DFT results

crystal, symmetry, method, result
Ga3AlN4, #8, r2SCAN meta-GGA, bulk modulus B0 201 GPa
Pd2CuZn3, P-3m1, r2SCAN meta-GGA, mean atomic volume 14 Å^3/atom
Sr2InSbS5, #36, r2SCAN+rVV10, In 5s electron count per atom (filled states) 1.0; In 5s-band center vs. VBM (occupied states) -6.96 eV; In 5p electron count per atom (filled states) 1.6; Sb 5s electron count per atom (filled states) 1.9; Sb 5s-band center vs. VBM (occupied states) -8.00 eV; Sb 5p electron count per atom (filled states) 2.3
AgZnAl14, #38, r2SCAN meta-GGA, Bader partial charge averaged over Ag sites -1.06 e; Bader partial charge averaged over Zn sites -0.46 e; Bader partial charge averaged over Al sites 0.11 e